First-principles data

According to r2SCAN+U, Sr<sub>3</sub>TiNb<sub>2</sub>O<sub>9</sub> in P-3m1, no. 164 has a net magnetization of 0.01 Bohr magnetons per atom.
At the r2SCAN+U level, ZnCoCm<sub>2</sub>O<sub>6</sub> in R-3, no. 148 shows a crystal density of 10.56 g/cm^3, a net magnetisation of 0.00 μB per formula unit and a formation energy with SOC of -2.433 eV/atom.
At the r2SCAN shifted to the HSE06 gap level, MgBe<sub>2</sub>As<sub>2</sub> in P-3m1, no. 164 shows a refractive index at 589 nm (E ⊥ c) of 3.29 and an index of refraction along c at a wavelength of 589 nm of 3.38.
At the r²SCAN level, Mg<sub>2</sub>TiRh<sub>4</sub>Ge in P4/mmm, no. 123 shows a Ti 3d electron count per atom (filled states) of 2.7, an occupied Ti 3d band center relative to the Fermi level of -3.03 eV, a Rh 4d electron count per atom (filled states) of 8.6, an occupied Rh 4d band center relative to the Fermi level of -3.15 eV, a Ge 4s electron count per atom (filled states) of 1.4 and an occupied Ge 4s band center relative to the Fermi level of -10.13 eV.